AsS in Cmc2_1, at a pressure of 4.5 GPa
functional: r2SCAN
near-Fermi-level density of states (DOS, window half-width ≈ 0.4 eV): 0.321 states/eV per atom

MnFePtPd intermetallic in Imm2
functional: optB88-vdW
near-Fermi-level density of states (DOS, window half-width ≈ 0.4 eV): 1.199 states/eV per atom
maximum spin magnetic moment on a single atom: 3.303 Bohr magnetons

IrIn2BiO8 (iridium indium bismuth oxide) in Cmmm
functional: BEEF-vdW
near-Fermi-level density of states (DOS, window half-width ≈ 0.4 eV): 0.206 states/eV per atom
degree of spin polarisation around E_F: 20.85 %
maximum spin magnetic moment on a single atom: 1.001 Bohr magnetons

Ba3Ta2CrO9 (barium tantalum chromium oxide) in P-3m1, uniaxial [0001] strain of -2%
functional: r2SCAN-L
near-Fermi-level density of states (DOS, window half-width ≈ 0.4 eV): 0.144 states/eV per atom
degree of spin polarisation around E_F: -74.30 %
maximum spin magnetic moment on a single atom: 2.366 Bohr magnetons

NbWOs6 intermetallic in P-3m1
functional: PBEsol
near-Fermi-level density of states (DOS, window half-width ≈ 0.4 eV): 0.902 states/eV per atom

Mo2Ti3Hf2N7 (molybdenum titanium hafnium nitride) in R3m
functional: BEEF-vdW
near-Fermi-level density of states (DOS, window half-width ≈ 0.4 eV): 0.487 states/eV per atom

HfZrCu2Ga2 intermetallic in P-6m2, P-6m2 site ordering, fraction of unlike pairs = 50%
functional: HSE06
near-Fermi-level density of states (DOS, window half-width ≈ 0.4 eV): 0.481 states/eV per atom

NaRuO3 (sodium ruthenium oxide) in R-3c
functional: optB86b-vdW
remark: not the ground state
near-Fermi-level density of states (DOS, window half-width ≈ 0.4 eV): 0.734 states/eV per atom
degree of spin polarisation around E_F: 6.82 %
maximum spin magnetic moment on a single atom: 0.410 Bohr magnetons

In2Al4N3As3 in P3m1
functional: r2SCAN
near-Fermi-level density of states (DOS, window half-width ≈ 0.4 eV): 0.069 states/eV per atom

Hf4Ta4MnFe7 intermetallic in P-43m
functional: r2SCAN
near-Fermi-level density of states (DOS, window half-width ≈ 0.4 eV): 0.559 states/eV per atom
degree of spin polarisation around E_F: 45.55 %
maximum spin magnetic moment on a single atom: 1.251 Bohr magnetons

Ta3Nb4Ru6 in R-3m
functional: r2SCAN
near-Fermi-level density of states (DOS, window half-width ≈ 0.4 eV): 0.970 states/eV per atom

Sn5Ge10Pb in P3m1
functional: SCAN
near-Fermi-level density of states (DOS, window half-width ≈ 0.4 eV): 0.122 states/eV per atom

Mo2NbW5 intermetallic in Cmmm, in the unit cell of Ta2NbW5
functional: PBEsol
near-Fermi-level density of states (DOS, window half-width ≈ 0.4 eV): 0.491 states/eV per atom
Hill-averaged shear modulus G_H: 129.5 GPa
VRH-averaged elastic modulus E: 333.3 GPa
Poisson's ratio (Voigt–Reuss–Hill average): 0.286
longitudinal wave speed c_L in a polycrystal: 5.307 km/s
polycrystalline transverse sound velocity: 2.903 km/s

Nb2CrFe3 intermetallic in P6_3/mmc, uniaxial [0001] strain of +2.4%
functional: rMGGAC
remark: doubtful
near-Fermi-level density of states (DOS, window half-width ≈ 0.4 eV): 0.879 states/eV per atom
degree of spin polarisation around E_F: 1.60 %
maximum spin magnetic moment on a single atom: 2.427 Bohr magnetons

Ba3Sc2Cr2As2O5 in I4/mmm, ε_biax = -3% in the (100) plane
functional: r2SCAN-L
near-Fermi-level density of states (DOS, window half-width ≈ 0.4 eV): 0.280 states/eV per atom
maximum spin magnetic moment on a single atom: 3.140 Bohr magnetons

Mn5Ga2Pb intermetallic in I-4m2
functional: PBEsol
remark: not the ground state
near-Fermi-level density of states (DOS, window half-width ≈ 0.4 eV): 1.008 states/eV per atom
maximum spin magnetic moment on a single atom: 2.983 Bohr magnetons

TaMnSe5 (tantalum manganese selenide) in P2_1/m, ferromagnetic
functional: vdW-DF-cx
near-Fermi-level density of states (DOS, window half-width ≈ 0.4 eV): 0.336 states/eV per atom
degree of spin polarisation around E_F: 42.26 %
maximum spin magnetic moment on a single atom: 3.486 Bohr magnetons

Ti4CoNiAl5 intermetallic in Pm, ε_biax = -3% in the (010) plane
functional: PBEsol
near-Fermi-level density of states (DOS, window half-width ≈ 0.4 eV): 0.595 states/eV per atom
ΔE vs. the undeformed cell: 21.80 meV per atom
mean biaxial stress (tension positive): -7.805 GPa

TiNiAl6 in C2, -2.4% uniaxial strain along [100]
functional: PBEsol
near-Fermi-level density of states (DOS, window half-width ≈ 0.4 eV): 0.403 states/eV per atom
ΔE vs. the undeformed cell: 4.385 meV per atom
uniaxial tensile stress (negative in compression): -4.117 GPa

CrAg3 intermetallic in I4/mmm
functional: PBEsol
near-Fermi-level density of states (DOS, window half-width ≈ 0.4 eV): 0.316 states/eV per atom
Hill-averaged shear modulus G_H: 44.53 GPa
VRH-averaged elastic modulus E: 118.4 GPa
maximum spin magnetic moment on a single atom: 3.780 Bohr magnetons
Poisson's ratio (Voigt–Reuss–Hill average): 0.329
longitudinal wave speed c_L in a polycrystal: 4.274 km/s

MnBPb in P2_1/m, AFM ↑↓↑↓
functional: AM05
near-Fermi-level density of states (DOS, window half-width ≈ 0.4 eV): 0.643 states/eV per atom
maximum spin magnetic moment on a single atom: 2.507 Bohr magnetons
energy relative to the ferromagnetically initialized state: -64.11 meV per Mn atom

PbCa2CuSi2O8 in P-3m1, on the lattice of BaCa2CuSi2O8
functional: BLYP
remark: doubtful: the run may have ended in a false, metastable or unconverged electronic or spin state
near-Fermi-level density of states (DOS, window half-width ≈ 0.4 eV): 0.343 states/eV per atom
maximum spin magnetic moment on a single atom: 0.000 Bohr magnetons

Nb2VPt intermetallic in P4_2/mmc, (100)-layered antiferromagnetic order
functional: r2SCAN
near-Fermi-level density of states (DOS, window half-width ≈ 0.4 eV): 0.963 states/eV per atom
maximum spin magnetic moment on a single atom: 0.681 Bohr magnetons

LaFeO3 (lanthanum iron oxide) in R-3c, 90° spiral spin structure
functional: PBEsol
near-Fermi-level density of states (DOS, window half-width ≈ 0.4 eV): 0.648 states/eV per atom
energy difference E − E(ferromagnetic start): 102.8 meV per Fe atom